Relaxed structures from a DFT study of an ordered monolayer of the carboxylic acid C13H23F3O2 (R-COOH → RCOO* + H*, R = 12,12,12-trifluorododecyl, H* on a surface anion) on bare GaN(10-10)

They can include metastable forms, forms that only their symmetry keeps from distorting, and reference structures, such as a clean host or a free molecule. Many lattices were held, and may come from another functional. Learned potentials proposed many of the starting structures, and made any amorphous part.

A slab (26 C, 6 F, 40 Ga, 46 H, 40 N and 4 O atoms), relaxed in rev-vdW-DF2 with the first 40 atoms held:
162
Lattice="-2.1454 10.6106 0 -8.053 1.5158 0 0 0 48" pbc="T T F"
N -2.328 0.959 1
N -7.589 3.991 1
N -4.797 5.507 1
N -2.005 7.022 1
N -7.266 10.054 1
Ga -6.734 2.416 1.248
Ga -3.942 3.932 1.248
Ga -1.15 5.448 1.248
Ga -6.411 8.479 1.248
Ga -3.619 9.995 1.248
Ga -1.228 2.262 1.797
Ga -6.489 5.293 1.797
Ga -3.697 6.809 1.797
Ga -8.957 9.841 1.797
Ga -6.165 11.357 1.797
N -4.948 2.455 1.881
N -2.155 3.97 1.881
N -7.416 7.002 1.881
N -4.624 8.518 1.881
N -9.885 11.549 1.881
N -0.935 1.723 3.729
N -6.196 4.754 3.729
N -3.404 6.27 3.729
N -8.665 9.302 3.729
N -5.873 10.818 3.729
Ga -0.011 0.02 3.779
Ga -5.272 3.052 3.779
Ga -2.48 4.567 3.779
Ga -7.74 7.599 3.779
Ga -4.948 9.115 3.779
Ga -2.63 1.514 4.622
N -6.354 1.715 4.649
N -3.561 3.231 4.649
Ga -7.89 4.546 4.622
Ga -5.098 6.062 4.622
N -8.822 6.263 4.649
Ga -2.306 7.578 4.622
N -6.03 7.778 4.649
N -3.238 9.294 4.649
Ga -7.567 10.609 4.622
N -2.311 0.97 6.5
Ga -6.672 2.284 6.511
Ga -3.855 3.788 6.522
N -7.612 3.991 6.495
Ga -1.079 5.299 6.523
N -4.797 5.504 6.486
N -2.001 7.031 6.51
Ga -6.336 8.342 6.511
Ga -3.536 9.858 6.521
N -7.267 10.057 6.487
Ga -4.022 0.77 7.386
N -4.974 2.467 7.409
Ga -6.511 5.311 7.385
Ga -3.71 6.811 7.405
N -7.425 7.037 7.429
N -4.636 8.53 7.431
Ga -8.955 9.874 7.412
Ga -1.24 2.291 7.469
N -2.171 4.002 7.452
N -9.895 11.585 7.466
N -6.204 4.735 9.215
N -5.848 10.813 9.223
Ga -5.213 3.059 9.271
N -3.403 6.242 9.314
Ga -7.792 7.527 9.31
Ga -4.894 9.127 9.293
N -8.63 9.295 9.324
N -0.928 1.72 9.391
Ga -2.447 4.512 9.407
Ga -2.193 10.604 9.359
Ga -2.372 7.696 9.967
Ga -2.725 1.617 10.147
Ga -5.146 6.058 10.092
N -6.026 7.773 10.134
Ga -7.514 10.636 10.14
N -6.329 1.687 10.176
N -3.602 3.252 10.207
Ga -7.895 4.656 10.18
N -8.819 6.272 10.248
N -3.246 9.284 10.233
H -6.481 2.019 11.139
H -6.202 8.017 11.118
O -6.97 4.032 11.921
O -6.863 10.148 11.939
O -2.824 0.806 11.977
O -5.265 5.531 11.955
C -5.829 4.441 12.34
C -5.696 10.471 12.407
H -3.177 4.268 12.607
H -5.092 2.558 12.916
H -5.066 8.591 13.101
H -3.168 10.34 13.23
C -5.076 3.581 13.333
H -2.036 6.412 13.48
C -5.16 9.608 13.531
C -3.639 4.045 13.583
H -3.065 3.201 14.001
H -8.313 3.398 14.114
C -3.822 10.092 14.084
H -5.669 3.533 14.265
H -4.309 5.989 14.285
H -5.939 9.527 14.311
C -3.529 5.243 14.526
H -1.353 5.182 14.549
C -2.163 5.934 14.473
H -8.835 9.935 14.534
H -3.334 9.263 14.621
H -2.609 1.355 14.651
C -1.805 0.691 15.016
C -0.51 1.494 15.119
H -7.174 5.465 15.168
H -7.734 2.329 15.4
H -7.918 8.748 15.478
C -8.829 9.379 15.493
H -3.732 4.917 15.565
C -2.01 6.968 15.587
H -2.917 7.603 15.614
H -5.34 1.233 15.735
H -1.419 3.312 15.874
H -4.266 10.965 16.023
C -0.569 2.647 16.12
C -7.332 4.982 16.153
H -6.473 4.295 16.296
H -5.881 7.388 16.318
H -1.995 6.446 16.559
C -8.766 10.357 16.667
H -6.621 10.665 16.732
H -9.683 10.978 16.667
C -7.544 11.275 16.685
H -4.099 3.131 17.033
H -0.774 2.251 17.131
H -8.158 6.73 17.134
C -7.3 6.042 17.252
H -5.138 6.143 17.322
C -5.997 6.84 17.274
H -4.403 9.103 17.556
H -8.8 9.785 17.615
H -6.35 2.254 17.796
C -5.435 1.636 17.865
C -4.215 2.55 17.966
H -3.295 1.948 18.076
H -7.447 5.55 18.234
F -2.823 5.114 18.257
C -5.91 7.821 18.442
H -6.736 8.556 18.371
C -4.569 8.553 18.5
F -0.761 0.355 18.634
H -3.75 7.818 18.586
H -5.539 1.06 18.805
H -5.218 4.179 19.01
C -4.353 3.509 19.152
C -3.148 4.382 19.374
H -6.069 7.273 19.39
H -5.293 10.298 19.595
F -2.031 3.665 19.704
C -4.506 9.529 19.677
C -3.19 10.253 19.777
F -2.135 9.4 19.972
H -4.522 2.954 20.09
F -3.349 5.291 20.381
H -4.656 9.002 20.633
F -1.022 0.539 20.808
